Ta2Pd (P4/nmm), at 2 GPa by HSE (remark: without LO-TO splitting) => highest-frequency Γ mode without LO–TO splitting 201 cm⁻¹
B19 WIr (Pmma), under biaxial strain of -0.8% in the (001) plane by HSE (remark: without LO-TO splitting) => highest-frequency Γ mode without LO–TO splitting 189 cm⁻¹